Calculated properties

Formula; Symmetry; Functional; Remark; Formation energy [eV/atom]
monoclinic CoNi₃Au₂Sn₈; Pm, monoclinic; HSE06 hybrid DFT; doubtful: it includes the strain energy of another functional's geometry; -0.17